Calculated properties

Task: estimate the WC result for EuPd2Sn2 (space group P4/nmm, No. 129) (remark: doubtful).
Answer: DOS within ~0.2 eV of EF 0.975 states/eV per atom and spin polarisation in the vicinity of the Fermi level 52.90 %

Q: What does PBEsol give for δ2-MoN (-0.5% biaxial strain in the (0001) plane)?
A: The DOS within ~0.2 eV of EF is 0.464 states/eV per atom, the average Fermi velocity is 7.017 10⁵ m/s, the strain energy Es is 1.056 meV per atom and the average in-plane stress (tensile positive) is -3.501 GPa.

Q: What does PBEsol give for Ge4Ni3Ru (space group Pm, No. 6) (+2.4% uniaxial strain along [001])?
A: The DOS within ~0.2 eV of EF is 0.285 states/eV per atom, the strain energy Es is 3.743 meV per atom and the uniaxial stress (+ tensile, − compressive) is 3.815 GPa.

Task: estimate the PBE+SOC result for an isolated sheet of Ge3S5Te.
Answer: DOS within ~0.2 eV of EF 0.198 states/eV per atom

Task: estimate the RPBE result for N2NbTi (space group P4/mmm, No. 123).
Answer: DOS within ~0.2 eV of EF 0.498 states/eV per atom

Task: estimate the PBEsol result for BC2Ga2 (space group I4/mmm, No. 139).
Answer: DOS within ~0.2 eV of EF 0.152 states/eV per atom

Task: estimate the PBE result for CGeSi2 (space group Cm, No. 8) (-3.6% biaxial strain in the (010) plane).
Answer: DOS within ~0.2 eV of EF 0.096 states/eV per atom and average in-plane stress (tensile positive) -10.53 GPa

Q: What does PBEsol give for Ru2TaTi (space group P4/mmm, No. 123) (-0.5% biaxial strain in the (001) plane) (remark: doubtful: the average over energy may be far from the value at the Fermi level itself, and can even change the other way)?
A: The DOS within ~0.2 eV of EF is 0.766 states/eV per atom.

Task: estimate the MS2 result for 1T-Se2Ti (space group P-3m1, No. 164) (at 6 GPa).
Answer: DOS within ~0.2 eV of EF 0.262 states/eV per atom and average Fermi velocity 4.201 10⁵ m/s

Task: estimate the LDA result for PS3Ti (space group R-3, No. 148) (-2% biaxial strain in the (0001) plane).
Answer: DOS within ~0.2 eV of EF 0.573 states/eV per atom and maximum atom-resolved spin moment 0.000 μB

Q: What does PBE+D3(BJ) give for Al4AsPSe3 (space group P-6m2, No. 187)?
A: The DOS within ~0.2 eV of EF is 0.173 states/eV per atom.

Task: estimate the PBEsol result for CoP4 (space group Immm, No. 71) (at 12 GPa).
Answer: DOS within ~0.2 eV of EF 0.481 states/eV per atom

Task: estimate the BLYP result for CuPt3 (space group P-6m2, No. 187) (on the lattice of Co3Cu).
Answer: DOS within ~0.2 eV of EF 0.664 states/eV per atom and average Fermi velocity 6.589 10⁵ m/s

Q: What does r2SCAN give for Te2Zr (space group P-3m1, No. 164)?
A: The DOS within ~0.2 eV of EF is 0.274 states/eV per atom and the average Fermi velocity is 5.136 10⁵ m/s.

Task: estimate the WC result for Co7Ni (space group Pmm2, No. 25) (+1.5% biaxial strain in the (001) plane).
Answer: DOS within ~0.2 eV of EF 0.884 states/eV per atom, spin polarisation in the vicinity of the Fermi level -63.31 % and maximum atom-resolved spin moment 1.696 μB

Q: What does PBEsol give for Fe2Pb (space group P63/mmc, No. 194)?
A: The DOS within ~0.2 eV of EF is 0.949 states/eV per atom, the spin polarisation in the vicinity of the Fermi level is -62.59 % and the maximum atom-resolved spin moment is 2.592 μB.